DFT results

Compound; System; Theory; Remark; Energy change on moving the solute from a substitutional site in bulk Mo to the segregation site [eV]
Na at the Σ5 (210)[001] symmetric tilt grain boundary in bcc Mo; substituting on the most open Mo site, one solute atom per 0.89 nm²; r2SCAN; this method missed its lab check; -1.09